First-principles data

[r²SCAN] diffusion of the Al self-interstitial along the Σ3 (112)[1-10] symmetric tilt grain boundary in CsCl-type RhAl (remark: not checked against measurements): defect segregation energy with respect to bulk RhAl (negative = bound) = -3.16 eV